DFT results

crystal; space group; case; measured; theory; result
AgI; F-43m; -; "density = 5.683 g/cm³ (miersite (α), 303 K); AgI (phase not stated): cohesive energy = 109 kcal/mol (four-coordinate structure)"; r2SCAN+rVV10; "D_calc 5.63 g/cm³; energy above the convex hull of competing phases 22 meV/atom; atomisation energy per atom 2.56 eV/atom"
tetragonal Co₂TiIn; P4/mmm, No. 123; -; -; r2SCAN; E_form -0.2 eV/atom
tetragonal Th₂CoC₂; I4/mmm, No. 139; -; -; r2SCAN+rVV10; "D_calc 10.41 g/cm³; atomisation energy per atom 7.00 eV/atom; total DOS at the Fermi energy 0.381 per eV per atom"
orthorhombic Co₄Ge₅; Pnma, No. 62; -; -; r2SCAN; E_form 0.0 eV/atom
trigonal cobalt(II) pyroarsenate (Co₂As₂O₇); P3, No. 143; -; -; r2SCAN+U; "mean Li half-cell voltage on discharge to 1.5 V 2.75 V; Li storage capacity down to 1.5 V 371 mAh/g; ΔV/V0 after Li uptake to a lower cutoff of 1.5 V 13 %; fraction of the capacity that full reduction of Co could account for 76 %"
tetragonal Co₃Ni; I4/mmm, No. 139; -; -; r2SCAN; highest zone-centre vibrational wavenumber excluding the longitudinal-optical (LO) shift 265 cm^-1
cubic Cs₃OI; Pm-3m, No. 221; -; -; r2SCAN; net magnetization 0.0 μB per atom
trigonal Sr₂Y₂O₅; P-3m1, No. 164; -; -; r2SCAN; cell volume per atom 17 Å³ per atom
monoclinic Ca₃Mg₂As₂S₂; C2/m, No. 12; -; -; r2SCAN; E_form -1.6 eV/atom
Zn2SeS; Pca21; -; -; r2SCAN+rVV10; cell volume per atom 21 Å³ per atom
orthorhombic NbMoSn₂; Pmma, No. 51; -; -; r2SCAN; cell volume per atom 25 Å³ per atom
WO3(NO)(NO3); Cm; -; -; r2SCAN+rVV10; "D_calc 3.96 g/cm³; energy above the convex hull of competing phases 164 meV/atom; atomisation energy per atom 4.70 eV/atom"
monoclinic AuGaSiF₆; P2₁/c, No. 14; -; -; r2SCAN; cell volume per atom 16 Å³ per atom
BaCO3; Pmmn; (201) surface; -; r2SCAN; surface energy 0.5 J/m^2
orthorhombic Nb₂VS₄; Pmmn, No. 59; -; -; r2SCAN+rVV10; bulk modulus 108 GPa
monoclinic BaCuFeF₆; P2₁/c, No. 14; -; -; r2SCAN+U; calculated minimum vertical gap between the valence and conduction bands 0.42 eV